At the HSE level, O on N's site next to a vacancy of N in beta-Si3N4 (P63/m) (charge -1, spin 1/2, on the N site with 3 Si at a mean 1.73 Å and the N site with 3 Si at a mean 1.74 Å, about Cs symmetry, nucleus: N with 3 Si at 1.72 to 1.74 Å, 3.77 Å from the atom with the most spin, mean of 2 alike) shows a principal ¹⁴N hyperfine value (smallest in size) of 1.58 MHz, a principal ¹⁴N hyperfine value (middle in size) of 1.59 MHz, a principal ¹⁴N hyperfine value (largest in size) of 3.24 MHz and a core-polarization part of the isotropic ¹⁴N hyperfine coupling of -0.43 MHz. At the HSE level, a nitrogen interstitial complexed with boron at the gallium position (Nᵢ–B_Ga) in wurtzite GaN (P6₃mc) (charge 0, spin 1/2, about Cs symmetry, nucleus: N with 1 N at 1.35 Å and 3 Ga at 1.94 to 2.01 Å, 1.35 Å from the atom with the most spin) shows a principal ¹⁴N hyperfine value (smallest in size) of -5.40 MHz, a principal ¹⁴N hyperfine value (middle in size) of -6.43 MHz, a principal ¹⁴N hyperfine value (largest in size) of 31.4 MHz and a core-polarization part of the isotropic ¹⁴N hyperfine coupling of -11.7 MHz. At the HSE level, carbon at the boron position (CB) in c-BN (charge 0, spin 1/2, about C3v symmetry, nucleus: N with 1 C at 1.46 Å and 3 B at 1.56 to 1.60 Å, 1.46 Å from the atom with the most spin, mean of 3 alike) (remark: this charge is never the stable one) shows a principal ¹⁴N hyperfine value (smallest in size) of -3.02 MHz, a principal ¹⁴N hyperfine value (middle in size) of -5.42 MHz, a principal ¹⁴N hyperfine value (largest in size) of -6.13 MHz and a core-polarization part of the isotropic ¹⁴N hyperfine coupling of 0.72 MHz.